Simulation summary

We ran HSE on Br6 Mg1 Sb1 Tl1 (P-31c, no. 163) and found that its density is 4.247 g/cm³, its mean distance to the nearest neighbour is 2.778 Å, its lattice constant a is 7.102 Å and its lattice constant c is 14.86 Å.